DFT results

HSE06 on r2SCAN geometries predicts that an O atom (bonded to 2 In and 1 Ga; 3.99 Å from the defect) at an O vacancy holding two H (charge 0; as two H on metals; the missing O was bonded to 2 In and 2 Zn; nearest metals Zn at 2.1 Å, In at 2.2 Å, Zn at 2.6 Å, In at 3.2 Å and Ga at 3.4 Å) in low-density amorphous InGaZnO4 (5.24 g/cm³) (remark: such values missed their lab check; a learned potential made the glass; includes a lasting rearrangement of the glass) has a C_Q(¹⁷O) of 5.39 MHz.